{"compound": "La₃LuO₆", "space_group": "Pm", "system": "neutral La monovacancy (site 2 of 3), 30-atom cell", "method": "DFT (PBEsol)", "maximum spin magnetic moment on a single atom [Bohr magnetons]": 0.550}
{"compound": "ZrTaW2C4", "space_group": "P21/m", "system": "(010) surface, 7.8 Å film", "method": "optB88-vdW", "remark": "doubtful: it includes the strain energy of another functional's geometry", "surface energy per unit area [J m⁻²]": 3.19}
{"compound": "ScPt₅Zn₄", "space_group": "P4/mmm", "system": "(110) facet, 8.2 Å film", "method": "hybrid DFT (HSE06)", "calculated band gap [eV]": 0.00}
{"compound": "Sc3Zn2Ga", "space_group": "P4/mmm", "system": "(110) surface, 4.7 Å film", "method": "DFT (PBEsol)", "mean density of states in a window of roughly ±0.2 eV centred on EF [states/eV per atom]": 1.368}
{"compound": "Cd₅ZnS₂Te₄", "space_group": "Pm", "system": "neutral Zn self-interstitial, 24-atom cell, from the pure elements", "method": "DFT-LDA", "remark": "doubtful: it includes the strain energy of another functional's geometry", "defect formation enthalpy ΔHf [eV]": 1.72}
{"compound": "MgRu₂Ge₂", "space_group": "P4/mbm", "system": "neutral antisite Mg on the Ru sublattice, 30-atom cell", "method": "optB88-vdW", "mean density of states in a window of roughly ±0.4 eV centred on EF [states/eV per atom]": 0.369}
{"compound": "La₃NiSn", "space_group": "P6₃/mmc", "method": "r2SCAN+rVV10", "calculated band gap [eV]": 0.00}
{"compound": "In2Al4PSb5", "space_group": "P1", "system": "neutral Al vacancy (site 4 of 4), 24-atom cell", "method": "hybrid DFT (HSE06)", "remark": "doubtful: the run may have ended in a false, metastable or unconverged electronic or spin state", "calculated largest energy gap near the Fermi level [eV]": 0.448}
{"compound": "MoCoGe4", "space_group": "Pmc21", "system": "neutral Mo interstitial, 24-atom cell, from the pure elements", "method": "DFT (r2SCAN)", "defect formation enthalpy ΔHf [eV]": 3.17}
{"compound": "ordered IrIn₀.₂Ga₀.₈", "space_group": "P4/mmm", "system": "(110) facet, 8.5 Å film", "method": "r2SCAN+SOC", "calculated band gap [eV]": 0.00}
{"compound": "Mg₄Pt₂PdAu", "space_group": "R3̄m", "system": "Ag substituting for Pt, 1 in 8", "method": "DFT (PBEsol)", "energy of substitution [eV]": 1.13}
{"compound": "OsRuP₄", "space_group": "P2/m", "method": "vdW-DF-cx", "calculated min. direct gap [eV]": 1.025}
{"compound": "MnAuZn₂", "space_group": "I4̄m2", "method": "vdW-DF2", "mean density of states in a window of roughly ±0.2 eV centred on EF [states/eV per atom]": 0.375, "avg. Fermi velocity vF [10⁵ m/s]": 6.909, "spin polarisation of the electronic states near the Fermi level [%]": -20.06, "maximum spin magnetic moment on a single atom [Bohr magnetons]": 3.595}
{"compound": "wurtz-stannite Cu₂ZnSiS₄", "system": "Cr substituting for Zn, 1 in 4", "method": "PET-OMat-S (machine-learned potential)", "energy of substitution [eV]": 1.07}
{"compound": "LiO", "space_group": "C2/m", "system": "Mg substituting for Li, 12.5% Mg", "method": "DFT (r2SCAN)", "net magnetic moment of the simulation cell (spin only) [Bohr magnetons]": 1, "maximum spin magnetic moment on a single atom [Bohr magnetons]": 0.473}
{"compound": "Rb₆Ag₃Cr₃Se₂Cl₁₆", "space_group": "P1", "system": "far pair", "method": "DFT (r2SCAN)", "remark": "doubtful", "unit-cell edge length a [Å]": 7.062, "b lattice parameter [Å]": 7.157, "unit-cell parameter c [Å]": 17.89, "minimum Se–Se separation [Å]": 4.740}